Simulation summary

compound  space group  system  lab value  functional  remark  result
MnFeC2O6  R-3  +1.5% biaxial strain in the (0001) plane  -  DFT-PBE  -  ε_⊥ (normal to the (0001) plane) -1.524 %
C40 NbSi2  -  (0001) in-plane biaxial strain of -3.6%  unstrained NbSi2 (P6222): band gap 0 eV (a metal, no gap)  WC  -  calculated VBM–CBM gap 0.00 eV
orthorhombic W3MoGeSi7  No. 25  -  -  PET-MAD-S 1.6 (machine-learned potential)  without LO-TO splitting  highest Γ-point phonon frequency 451 cm^-1
trigonal ScLuO3  No. 156  -  -  WC  -  hole conductivity effective mass (directional harmonic mean) 0.854 m_e